- ZnTi5Sb2 (#140), (1 0 1)-oriented surface, slab thickness = 9.2 Å: r²SCAN work function Φ 3.78 eV
- GaCuSrN (#129), (1 0 0)-oriented surface, slab thickness = 3.7 Å: HSE06 (remark: doubtful) work function Φ 2.30 eV
- Hf4CoP (P4/mcc), (101) surface, 8.1 Å film: PBEsol work function Φ 3.71 eV
- AlCr, thin film exposing the (110) face, ~11 Å thick, outermost Al replaced by In: PBEsol (remark: doubtful) work function Φ 4.40 eV
- Ni3Sr2 (#164), (10-10)-oriented surface, slab thickness = 3.5 Å: PBEsol work function Φ 3.23 eV
- TaAl6, (101) film, about 8 Å thick ({771} on the underlying cubic axes), with Ga for the outermost Al: PBEsol work function Φ 4.08 eV
- dimanganese boride (Mn2B) (#70), (0 1 0)-oriented surface, slab thickness = 5.3 Å: LDA (remark: doubtful) work function Φ 3.92 eV
- Rh2O3(II)-type Fe2O3 (Pbcn), (100) surface, 6.9 Å film: r²SCAN work function Φ 5.02 eV; vs experiment: Fe2O3 (R-3c): work function 5.4 eV (average for clean surface)
- Ti4AuZn (P4/mmm), (110) surface, 8.5 Å film: r²SCAN work function Φ 4.26 eV
- Pt2RhTi3, thin film exposing the (110) face, film thickness ca. 8 Å, Miller indices {110} in the underlying tetragonal lattice, Ni substitution at the outermost Pt positions: r²SCAN work function Φ 4.09 eV
- Zn3Hf5 (#123), (1 1 0)-oriented surface, slab thickness = 11.3 Å: r²SCAN work function Φ 4.28 eV
- AgAl6 (I4/mmm), (101) surface, 8.6 Å film: HSE06 work function Φ 3.91 eV
- Mo2Ta5 (#166), (0001)-oriented surface, slab thickness = 19.5 Å: HSE06 work function Φ 3.54 eV
- Ga4Ir2Sr3 (#12), (0 1 0)-oriented surface, slab thickness = 6.7 Å: vdW-DF work function Φ 2.68 eV
- WTaC2 (#187), (11-20)-oriented surface, slab thickness = 4.4 Å: HSE06 work function Φ 4.34 eV
- gadolinium chromate(V) (GdCrO4), thin film exposing the (110) face, ~10 Å thick, outermost O replaced by S: r²SCAN work function Φ 5.57 eV